Calculated properties

formula  system  functional  remark  result
Zn/Nb/Te-doped ZrO$_{2}$ glass (13 cation % Zn, 5 cation % Nb and 5 cation % Te)  -  r²SCAN+rVV10  a learned potential made the glass  electronic dielectric constant 4.62; ε$_{s}$ 23.4
In$_{2}$O$_{3}$ glass  Ni interstitial, mean across sites  HSE06  this method missed its lab check; a learned potential made the glass; only 1 of 6 sites gave a value  E$_{t}$ − E$_{V}$, vertical transition +3 → +4 -0.75 eV; +3 → +4 charge transition level below the conduction band bottom, atoms fixed in the relaxed structure of charge state +3 2.94 eV; E$_{t}$ − E$_{V}$, vertical transition 0 → +1 1.86 eV; 0 → +1 charge transition level below the conduction band bottom, atoms fixed in the relaxed structure of charge state 0 0.35 eV